Calculated properties

Compound & Symmetry & Case & Functional & Remark & Result \\
\hline
PtSiS & Pca2$_{1}$, no. 29 & - & PET-OMAD-S (machine-learned potential) & - & formation energy per atom -0.82 eV per atom \\
PtSbSe(0 1 0) surface & Pmn2$_{1}$, no. 31 & 15.5 Å thick layer & r2SCAN+SOC & doubtful: it includes the strain energy of another functional's geometry & E$_{surf}$ 1.26 J/m² \\
Cu$_{5}$In(1 0 0) surface & Cmmm, no. 65 & 3.8 Å thick layer & r2SCAN meta-GGA & - & mean nearest-neighbour distance 2.481 Å; separation of the film's two opposite outermost atomic planes 2.828 Å; shortest interatomic distance d$_{min}$ 2.373 Å \\
TiMoAl$_{2}$(0 1 0) surface & Imm2, no. 44 & 10.5 Å thick layer & HSE03 & - & work function 4.30 eV \\